Formula & Space group & Functional & Volume [Å³/atom] \\
\hline
ScSn2BiO6 & P4/mmm & LDA & 14 \\